First-principles data

r²SCAN predicts that an O atom (bonded to 1 In, 1 Ga and 2 Zn; 3.71 Å from the defect) at interstitial H (charge -1; as a hydroxyl; nearest metals Ga at 2.3 Å, Ga at 2.6 Å, In at 2.9 Å, Ga at 2.9 Å and Zn at 3.0 Å) in amorphous InGaZnO4 cooled from the melt at 270 K/ps (remark: such values missed their lab check; a learned potential made the glass; metals trap two of the electrons, and in HSE06 such forms are almost never as stable as charge +1; includes a lasting rearrangement of the glass) has an oxygen-17 quadrupolar coupling C_Q of 3.28 MHz and an EFG tensor asymmetry of 0.52.